Calculated properties

Formula; Symmetry; Theory; Result
LaCo2SiN; Cmcm; r2SCAN; "D(E) averaged from about 0.4 eV below to about 0.4 eV above E_F 0.579 states/eV per atom; electron spin polarization in an energy window around E_F -25.31 %; Hill-averaged shear modulus G_H 81.41 GPa; E_VRH 207.7 GPa; max. atomic spin moment m_s 1.157 μB; Poisson's ratio from the Hill-averaged bulk and shear moduli 0.276"
rhombohedral Mg4Rh3Ni; R-3m; OFR2; D(E) averaged from about 0.4 eV below to about 0.4 eV above E_F 0.596 states/eV per atom